DFT results

[HSE06] Si5O8Br4 [I-4]: theoretical energy gap = 6.45 eV